Calculated properties

Hf2ZrCN2 [Imm2] was studied in DFT (r2SCAN), where its cell volume per atom equals 12.0 Å^3/atom.

Within PET-OMat-S (machine-learned potential), cementite-type Cr₃C is found to have a cell volume per atom of 9.7 Å^3/atom.